Computed values

When PtIrNi2Al4 (space group Pmm2) is calculated with r2SCAN, the density is 9.870 g/cm³, the mean distance to the nearest neighbour is 2.495 Å, the lattice constant a is 2.933 Å, the lattice constant b is 4.200 Å, the lattice constant c is 8.368 Å and the mean distance from the Pt site to its 14 nearest neighbours is 2.757 Å.